{"compound": "Tl2ZrF6", "space_group": "P-3m1", "system": "+3% biaxial strain in the (0001) plane, other dimensions held", "method": "GLLB-SC", "calculated smallest direct gap [eV]": 8.314}